Simulation summary

With r2SCAN on HSE06 geometries, we obtain for a Zr_In-Va_In pair in cubic In₂O₃ (q = -1, S = 1/2, 6-fold and 6-fold coordinated In sites with mean O–In distances of 2.18 and 2.19 Å, approximate C1 symmetry) (remark: this charge is never the stable one) a spin population summed over all In atoms of -0.02 electrons, a spin population summed over all O atoms of 1.02 electrons and a spin population summed over all Zr atoms of 0.00 electrons.
Calculations on P_In in InP (charge state +1, total spin 1/2, approximate point group C3v) with DD-PBE0 on HSE06 geometries (remark: its structure isn't quite that of the measured centre) yield a spin population summed over all In atoms of 0.15 electrons and a spin population summed over all P atoms of 0.85 electrons.
Calculations on an In_Sn-In_Sn pair in rutile SnO₂ [No. 136] (+1 charge state, S = 3/2, symmetry close to C1) with r2SCAN on HSE06 geometries (remark: a lower, rearranged state exists; a state with opposed spins is lower; the ground state is unsure) yield a spin population summed over all In atoms of -0.02 electrons, a spin population summed over all O atoms of 3.08 electrons and a spin population summed over all Sn atoms of -0.06 electrons.